First-principles data

## w-aluminum nitride, Ge-on-Al substitution next to a Ge-on-Al substitution (Ge_Al–Ge_Al), charge +1, spin 1/2, about Cs symmetry, nucleus: Ge with 4 N at 1.82 to 1.89 Å, part of the defect, 3.22 Å from the atom with the most spin
r2SCAN on HSE06 geometries results
remark: this charge is never the stable one; rough, as it's sensitive to the k-mesh; the isotropic part lacks core polarization
⁷³Ge Fermi contact hyperfine interaction: -5.69 MHz
⁷³Ge anisotropic hf coupling A_aniso (A∥ = A_iso + 2A_aniso): -1.35 MHz